Calculations on an As vacancy near the interface of Al2O3 on cation-terminated In0.5Ga0.5As(001) (at 7.9 Å into In0.5Ga0.5As off interface 1, the cation-terminated In0.5Ga0.5As (001) upper face bordering Al2O3, with bonds to 2 Ga and 2 In) with DFT-HSE06 (remark: one site in one model; one charge is only metastable; this method missed its lab check) yield a vertical level above valence band of In0.5Ga0.5As (charge +1 to 0) of 1.17 eV, a relaxation energy after the vertical transition (charge +1 to 0) of 0.41 eV, a vertical level above valence band of In0.5Ga0.5As (charge 0 to +1) of 0.32 eV, a relaxation energy after the vertical transition (charge 0 to +1) of 0.44 eV and a mass-weighted displacement ΔQ between the charge states (+1/0) of 6.0 amu^½ Å.